Computed values

Au$_{2}$SbTe (R-3m) was studied in PBEsol, where its C$_{13}$ equals 90.93 GPa, its C$_{33}$ equals 106.2 GPa, its C$_{44}$ equals 50.38 GPa, its Poisson's ratio from the Hill-averaged bulk and shear moduli equals 0.399, its polycrystalline P-wave velocity equals 3.276 km s⁻¹ and its polycrystalline shear wave velocity equals 1.342 km s⁻¹.

Within PBEsol, YFrO$_{2}$ (P6$_{3}$/mmc) is found to have a C$_{13}$ of 34.46 GPa, a C$_{33}$ of 150.9 GPa, a C$_{44}$ of 21.05 GPa, a Poisson's ratio from the Hill-averaged bulk and shear moduli of 0.291, a polycrystalline P-wave velocity of 4.318 km s⁻¹ and a polycrystalline shear wave velocity of 2.346 km s⁻¹.

Within PBEsol, RhZrMg$_{2}$ (P4mm) is found to have a C$_{13}$ of 59.47 GPa, a C$_{33}$ of 76.11 GPa, a C$_{44}$ of 58.62 GPa, a Poisson's ratio from the Hill-averaged bulk and shear moduli of 0.281, a polycrystalline P-wave velocity of 4.650 km s⁻¹ and a polycrystalline shear wave velocity of 2.565 km s⁻¹.

Ca2PdH4 (I4/mmm) was studied in PBEsol, where its C$_{13}$ equals 29.84 GPa, its C$_{33}$ equals 104.0 GPa, its C$_{44}$ equals 27.98 GPa, its Poisson's ratio from the Hill-averaged bulk and shear moduli equals 0.242, its polycrystalline P-wave velocity equals 5.062 km s⁻¹ and its polycrystalline shear wave velocity equals 2.955 km s⁻¹.

Pt$_{8}$Co (I4/mmm) was studied in PBEsol, where its C$_{13}$ equals 235.2 GPa, its C$_{33}$ equals 368.0 GPa, its C$_{44}$ equals 117.9 GPa, its highest spin moment of any atom equals 2.117 Bohr magnetons, its Poisson's ratio from the Hill-averaged bulk and shear moduli equals 0.348 and its polycrystalline P-wave velocity equals 4.452 km s⁻¹.

Zn$_{2}$HgMg$_{2}$Se$_{5}$ (I-4m2) was studied in PBEsol, where its C$_{13}$ equals 47.00 GPa, its C$_{33}$ equals 71.04 GPa, its C$_{44}$ equals 26.01 GPa, its Poisson's ratio from the Hill-averaged bulk and shear moduli equals 0.345, its polycrystalline P-wave velocity equals 3.941 km s⁻¹ and its polycrystalline shear wave velocity equals 1.919 km s⁻¹.

CaAl2Te4 (I422) was studied in PBEsol, where its C$_{13}$ equals 17.25 GPa, its C$_{33}$ equals 85.89 GPa, its C$_{44}$ equals 20.85 GPa and its Poisson's ratio from the Hill-averaged bulk and shear moduli equals 0.275.

Within PBEsol, PtSrO$_{3}$ (R-3) is found to have a C$_{13}$ of 96.50 GPa, a C$_{33}$ of 162.1 GPa, a C$_{44}$ of 53.91 GPa, a Poisson's ratio from the Hill-averaged bulk and shear moduli of 0.376, a polycrystalline P-wave velocity of 4.782 km s⁻¹ and a polycrystalline shear wave velocity of 2.131 km s⁻¹.

Within PBEsol, ScMnPb (P4/nmm) is found to have a C$_{13}$ of 54.52 GPa, a C$_{33}$ of 129.8 GPa, a C$_{44}$ of 23.10 GPa, a highest spin moment of any atom of 2.500 Bohr magnetons, a Poisson's ratio from the Hill-averaged bulk and shear moduli of 0.317 and a polycrystalline P-wave velocity of 3.910 km s⁻¹.

CdBeSSe (P3m1) was studied in PBEsol, where its C$_{13}$ equals 42.44 GPa, its C$_{33}$ equals 161.2 GPa, its C$_{44}$ equals 23.48 GPa, its Poisson's ratio from the Hill-averaged bulk and shear moduli equals 0.321, its polycrystalline P-wave velocity equals 4.531 km s⁻¹ and its polycrystalline shear wave velocity equals 2.325 km s⁻¹.

Within PBEsol, Cu4MnTe4 (I-42m) is found to have a C$_{13}$ of 52.33 GPa, a C$_{33}$ of 90.73 GPa, a C$_{44}$ of 26.49 GPa, a highest spin moment of any atom of 3.516 Bohr magnetons, a Poisson's ratio from the Hill-averaged bulk and shear moduli of 0.344 and a polycrystalline P-wave velocity of 3.672 km s⁻¹.

CdNa$_{2}$GeO$_{4}$ (I-4) was studied in r2SCAN, where its C$_{13}$ equals 65.95 GPa, its C$_{33}$ equals 71.02 GPa, its C$_{44}$ equals 40.41 GPa, its Poisson's ratio from the Hill-averaged bulk and shear moduli equals 0.362, its polycrystalline P-wave velocity equals 4.843 km s⁻¹ and its polycrystalline shear wave velocity equals 2.249 km s⁻¹.

Within PBEsol, ZnAg$_{2}$La (R-3m) is found to have a C$_{13}$ of 50.34 GPa, a C$_{33}$ of 82.05 GPa, a C$_{44}$ of 25.35 GPa, a Poisson's ratio from the Hill-averaged bulk and shear moduli of 0.340, a polycrystalline P-wave velocity of 3.609 km s⁻¹ and a polycrystalline shear wave velocity of 1.778 km s⁻¹.

NbTl$_{2}$CsTe$_{4}$ (I-42m) was studied in PBEsol, where its C$_{13}$ equals 6.96 GPa, its C$_{33}$ equals 22.97 GPa, its C$_{44}$ equals 3.58 GPa, its Poisson's ratio from the Hill-averaged bulk and shear moduli equals 0.338, its polycrystalline P-wave velocity equals 1.966 km s⁻¹ and its polycrystalline shear wave velocity equals 0.972 km s⁻¹.

Within rVV10+SOC, BeBaPH (P3m1) is found to have a C$_{13}$ of 34.11 GPa, a C$_{33}$ of 107.0 GPa, a C$_{44}$ of 50.94 GPa, a Poisson's ratio from the Hill-averaged bulk and shear moduli of 0.213, a polycrystalline P-wave velocity of 5.225 km s⁻¹ and a polycrystalline shear wave velocity of 3.155 km s⁻¹.

Within PBEsol, Zn$_{2}$CdSTe$_{2}$ (P3m1) is found to have a C$_{13}$ of 32.88 GPa, a C$_{33}$ of 94.50 GPa, a C$_{44}$ of 18.20 GPa, a Poisson's ratio from the Hill-averaged bulk and shear moduli of 0.320, a polycrystalline P-wave velocity of 3.886 km s⁻¹ and a polycrystalline shear wave velocity of 2.000 km s⁻¹.

SnFrAs (P6$_{3}$mc) was studied in PBEsol, where its C$_{13}$ equals 15.42 GPa, its C$_{33}$ equals 45.64 GPa, its C$_{44}$ equals 17.32 GPa, its Poisson's ratio from the Hill-averaged bulk and shear moduli equals 0.252, its polycrystalline P-wave velocity equals 2.721 km s⁻¹ and its polycrystalline shear wave velocity equals 1.567 km s⁻¹.

Within PBEsol, ordered Fe$_{3}$Ga$_{0.2}$Al$_{0.8}$ (P4/mmm) is found to have a C$_{13}$ of 171.8 GPa, a C$_{33}$ of 199.6 GPa, a C$_{44}$ of 140.9 GPa, a highest spin moment of any atom of 2.329 Bohr magnetons and a Poisson's ratio from the Hill-averaged bulk and shear moduli of 0.351.

Within PBEsol, GaZnMg (P-6m2) is found to have a C$_{13}$ of 42.07 GPa, a C$_{33}$ of 67.38 GPa, a C$_{44}$ of 15.56 GPa, a Poisson's ratio from the Hill-averaged bulk and shear moduli of 0.349, a polycrystalline P-wave velocity of 4.135 km s⁻¹ and a polycrystalline shear wave velocity of 1.990 km s⁻¹.

CrPd2Au (P4/mmm) was studied in PBEsol, where its C$_{13}$ equals 155.2 GPa, its C$_{33}$ equals 252.7 GPa, its C$_{44}$ equals 105.0 GPa, its highest spin moment of any atom equals 3.158 Bohr magnetons, its Poisson's ratio from the Hill-averaged bulk and shear moduli equals 0.316 and its polycrystalline P-wave velocity equals 4.700 km s⁻¹.

Within PBEsol, Co$_{3}$RhIr$_{2}$ (P3m1) is found to have a C$_{13}$ of 148.9 GPa, a C$_{33}$ of 511.4 GPa, a C$_{44}$ of 128.8 GPa, a highest spin moment of any atom of 1.769 Bohr magnetons, a Poisson's ratio from the Hill-averaged bulk and shear moduli of 0.266 and a polycrystalline P-wave velocity of 5.790 km s⁻¹.

CrMn3Te8 (R-3m) was studied in rVV10, where its C$_{13}$ equals 19.97 GPa, its C$_{33}$ equals 45.03 GPa, its C$_{44}$ equals 6.17 GPa, its highest spin moment of any atom equals 3.191 Bohr magnetons and its Poisson's ratio from the Hill-averaged bulk and shear moduli equals 0.328.

Within PBEsol, Al$_{2}$CuMo (P4/mmm) is found to have a C$_{13}$ of 127.6 GPa, a C$_{33}$ of 235.4 GPa, a C$_{44}$ of 115.2 GPa, a highest spin moment of any atom of 0.161 Bohr magnetons and a Poisson's ratio from the Hill-averaged bulk and shear moduli of 0.287.

K2Na2HgAs2 (R-3m) was studied in PBEsol, where its C$_{13}$ equals 10.47 GPa, its C$_{33}$ equals 44.45 GPa, its C$_{44}$ equals 2.24 GPa and its Poisson's ratio from the Hill-averaged bulk and shear moduli equals 0.358.